Calculated properties

* shorted metal-ferroelectric-metal structure of Pca2_1 HfO2(001) with Ti-terminated TiN(111) as top and bottom electrodes, 8 cation planes thick, rock-salt TiN strained to fit the film, abrupt single-domain model, polarization counted from cubic fluorite, with 1/2 O removed and 1/2 N added for each outermost cation at its top interface, polarized toward the top interface, planes counted from the interface that the polarization points away from: r²SCAN+rVV10 (remark: not checked against measurements) mean cation Bader charge in cation plane 1 2.15 e, mean cation Bader charge in cation plane 2 2.65 e, mean cation Bader charge in cation plane 3 2.66 e, mean cation Bader charge in cation plane 4 2.66 e, mean cation Bader charge in cation plane 5 2.66 e, mean cation Bader charge in cation plane 6 2.65 e
* sapphire (Al2O3), Pb_Al defect, spin state with total moment 0 μB for defect charge +1 and 1 μB for defect charge 0: HISS (remark: such values missed their lab check) emission width at 0 K (electron capture at charge +1) 0.72 eV, emission width at 0 K (hole capture at charge 0) 0.67 eV
* reaction MoH2Cp2* → MoH2(cyclo[CCHCHCHCH])(Cp)* + H* on Si-terminated tetragonal MoSi2(112) precovered with 7.3 H per nm², lateral cell area: 1.65 nm²: r²SCAN+rVV10//rev-vdW-DF2 (remark: the same calculation in rev-vdW-DF2 missed its lab check on clean surfaces' barriers; the surface itself rearranges) activation barrier from the adsorbed reactant 1.17 eV
* amorphous In-Ga-Zn oxide (In:Ga:Zn = 1:1:2), In atom (bonded to 5 O; 3.83 Å from the defect) at an O vacancy (charge +2; the missing O was bonded to 1 Ga and 3 Zn; nearest metals Zn at 1.7 Å, Zn at 2.4 Å, Ga at 2.4 Å, Zn at 3.0 Å and Ga at 3.3 Å): DFT (r2SCAN) (remark: not checked against measurements; a learned potential made the glass; includes a lasting rearrangement of the glass; without the cell's charged background, about 0.2 eV higher per unit of positive charge; with the core hole its sign may differ) initial-state In 1s binding-energy shift (relative to its element's mean in the defect-free film) 0.46 eV, initial-state In 1s binding-energy shift (relative to the same atom without the defect) 0.55 eV
* amorphous In-Zn oxide (In:Zn = 1:1), O atom (of a hydroxyl; neighbours Zn at 2.06 Å (which has 5 O), Zn at 2.14 Å (6 O), In at 2.18 Å (6 O); H at 0.972 Å; 0.97 Å from the defect) at interstitial H (charge +1; as a hydroxyl; nearest metals Zn at 2.5 Å, Zn at 2.5 Å, Zn at 2.5 Å, In at 2.7 Å and In at 2.8 Å), 1 eV broadening, energy scale calibrated to ZnO's measured peak: r²SCAN with half a core hole (remark: not checked against measurements; a learned potential made the glass; includes a lasting rearrangement of the glass) peak cross-section of the O K-edge absorption (1st of 2 peaks) 1.22 Mb, peak cross-section of the O K-edge absorption (2nd of 2 peaks) 1.10 Mb
* W (space group Im-3m, No. 229), dissolved Rh: RPBE on r²SCAN geometries (remark: the same calculation in r2SCAN missed its lab check on differences between solutes) equilibrium activation energy of diffusion by vacancies, from its most stable site 4.29 eV
* Si(100)-(2×1):F with one F per dimer atom, etch step (*Si)2(*SiF)SiF + CF2(g) → (*Si)(*SiF)SiF-CF2-*Si (CF2 inserting into the Si-Si back bond), 1.18 nm² slab model: RPBE//r²SCAN+rVV10 (remark: r2SCAN+rVV10 missed its lab check on barriers; a barrierless path may exist; a lower path may exist) activation barrier (from the adsorbed state) 0.52 eV, transition-state energy (relative to the separated reactants) 0.70 eV, reverse barrier 1.53 eV, overall barrier (largest rise from any state to a later one) 0.70 eV
* the product complex of the gas-phase silylation Co(Me-amd)2 + Si2H6 → Co(Me-amd)(SiH3) + SiH3N(C(CH3)(NCH3))(CH3), quartet; Me-amd: N,N'-dimethylacetamidinate: ωB97X-D3(BJ) Co-N distance (bond that the reaction breaks) 2.10 Å, Co-N Mayer bond order (bond that the reaction breaks) 0.36, Si-Si distance (bond that the reaction breaks) 3.64 Å, Si-Si Mayer bond order (bond that the reaction breaks) 0.03, Co-Si distance (bond that the reaction forms) 2.42 Å, Co-Si Mayer bond order (bond that the reaction forms) 0.88
* AlMo3 (space group Pm-3n, No. 223), He trapped at a vacancy of Al, He at a site neighboring 12 Mo: DFT (r2SCAN) (remark: rough, from a coarse k-mesh) relaxation volume -2.3 Å³
* N grain-boundary diffusion in the Σ = 11 (113)[1-10] symmetric tilt GB of FCC Ir: DFT-PBEsol (remark: the same calculation in r2SCAN missed its lab check) activation energy including any defect formation (along [1-10]) 1.04 eV, activation energy including any defect formation (along [33-2]) 1.54 eV, activation energy in the easiest direction minus the bulk's -1.07 eV, activation energy in the easiest direction minus the bulk's, plus the segregation energy -1.68 eV
* SiO2 on biaxially strained Si0.75Ge0.25(001) (in-plane lattice constant of Si), Si dangling bond (backed by two Si and one Ge, a model of the Pb1 centre) with added O near the interface, 1.0 Å from interface 1 on the Si0.75Ge0.25 side: DFT (r2SCAN) (remark: one site in one model; a lower structure may be missing; the passivant also bonds to other atoms; its rebonding leaves an atom further out short of a bond; its depth differs with its charge; the same calculation in HSE06 missed its lab check) transition level above valence band of Si0.75Ge0.25 (0/-1) 0.45 eV
* MgF2(110), reaction Mg(CH3COO)* + F* + CH3COOH(g) → Mg(CH3COO)2* + HF(g) at a top Mg atom (originally bonded to 5 F), A = 1.58 nm² per surface cell: rev-vdW-DF2//r²SCAN+rVV10 (remark: not checked against measurements; a state may be metastable) reaction energy of the ligand's uptake 0.23 eV